First-principles data

trigonal ordered Sc0.5Al0.5N (P3m1, trigonal), +1.2% uniaxial strain along [11-20] by vdW-DF2 → E_strain 1.044 meV atom⁻¹, uniaxial normal stress (compression negative) 2.084 GPa
Ru4Ge3Si (R3), -0.75% biaxial strain in the (0001) plane by SevenNet-0+D3(BJ) (machine-learned potential) → E_strain 1.084 meV atom⁻¹, mean in-plane stress (negative in compression) -1.740 GPa